{"formula": "m-hafnium oxide", "case": "complex formed by a Si-on-Hf substitution and a Si-on-Hf substitution, charge 0, atom: Si with 4 O at 1.65 to 1.72 Å, part of the defect", "xc": "r2SCAN", "Bader charge of Si (ground state) [e]": 3.16}
{"formula": "the gas-phase dissociative electron attachment e⁻ + TaF5(PMe3) → TaF5⁻ + PMe3", "xc": "r2SCAN-D4//ωB97X-D3(BJ)", "remark": "not checked against measurements", "thermochemical threshold energy at 0 K [eV]": 0.23}
{"formula": "gaseous GeMe3(dmae)⁺", "case": "doublet, cation of: (2-dimethylaminoethoxy)trimethylgermane", "xc": "ωB97X-D3(BJ)", "Ge-C distance (center to ligand) [Å]": 1.930, "Ge-O distance [Å]": 1.846, "Ge-N distance [Å]": 4.615, "smallest C-Ge-C angle [degrees]": 113, "largest C-Ge-C angle [degrees]": 115, "smallest C-Ge-N angle [degrees]": 101}
{"formula": "isolated neutral Sn–Lu atom pair", "case": "head-on approach along the lowest potential curve found, at the stated c.m. energy", "xc": "scalar-relativistic PBE0", "remark": "not checked against measurements", "distance of closest approach (at 1 eV) [Å]": 2.152, "distance of closest approach (at 3 eV) [Å]": 2.031, "distance of closest approach (at 10 eV) [Å]": 1.793, "distance of closest approach (at 30 eV) [Å]": 1.531, "distance of closest approach (at 100 eV) [Å]": 1.235, "distance of closest approach (at 300 eV) [Å]": 0.973}